Simulation summary

Compound, Symmetry, Case, Method, Result
Nb3SeS5, "R3, no. 146", -, optPBE-vdW, average DOS within approximately ±0.2 eV of the Fermi level 0.630 states/eV per atom
χ-WCo3, -, -2% (0001) biaxial strain, r²SCAN+rVV10, average DOS within approximately ±0.2 eV of the Fermi level 0.586 states/eV per atom; spin polarisation in the vicinity of the Fermi level 15.26 %; largest atomic spin magnetic moment 0.712 μB; strain energy per atom 19.63 meV per atom; mean biaxial stress (tension positive) -14.71 GPa
intermetallic Ta3W5, "Im-3m, no. 229", -, hybrid DFT (HSE06), average DOS within approximately ±0.2 eV of the Fermi level 0.504 states/eV per atom
TaNiCo, P63/mmc, on the lattice of TaIrCo, DFT (LDA), average DOS within approximately ±0.2 eV of the Fermi level 0.936 states/eV per atom; largest atomic spin magnetic moment 0.000 μB
GeSiC, P3m1, -, HSE12s+SOC, average DOS within approximately ±0.2 eV of the Fermi level 0.153 states/eV per atom
zirconium copper silicide ZrCuSi2, "P4/nmm, no. 129", -, mBEEF, average DOS within approximately ±0.2 eV of the Fermi level 0.395 states/eV per atom
cerium silver oxide CeAgO, "P4/nmm, no. 129", -, PBEsol+SOC, average DOS within approximately ±0.2 eV of the Fermi level 2.159 states/eV per atom; largest atomic spin magnetic moment 0.616 μB; magnitude of the largest atomic orbital magnetic moment 0.547 μB
W, "P6/mmm, no. 191", -, PBEsol+SOC, average DOS within approximately ±0.2 eV of the Fermi level 1.188 states/eV per atom; Fermi velocity averaged over the Fermi surface 3.265 10⁵ m/s
La2ScSn2, Immm, -, DFT (PBEsol), average DOS within approximately ±0.2 eV of the Fermi level 1.005 states/eV per atom; G_H 36.75 GPa; Hill-averaged Young's modulus 92.03 GPa; direction-averaged Drude plasma frequency 2.243 eV; (ρλ)_avg over directions 27.05 10⁻¹⁶ Ω m²; Poisson's ratio (Voigt–Reuss–Hill average) 0.252
intermetallic MgSn5, "P-6m2, no. 187", -, DFT (PBEsol), "average DOS within approximately ±0.2 eV of the Fermi level 0.510 states/eV per atom; direction-averaged Drude plasma frequency 8.461 eV; bare in-plane plasma frequency ω_p,ab 9.052 eV; bare c-axis plasma frequency ω_p,c 7.134 eV; (ρλ)_avg over directions 8.398 10⁻¹⁶ Ω m²; basal-plane ρλ 7.616 10⁻¹⁶ Ω m²"
Ta2Nb2CN, "Pm, no. 6", -, DFT (r2SCAN), average DOS within approximately ±0.2 eV of the Fermi level 0.394 states/eV per atom; direction-averaged Drude plasma frequency 5.304 eV; (ρλ)_avg over directions 11.03 10⁻¹⁶ Ω m²
intermetallic BaAl, "I4/mmm, no. 139", -, r²SCAN+rVV10, average DOS within approximately ±0.2 eV of the Fermi level 0.836 states/eV per atom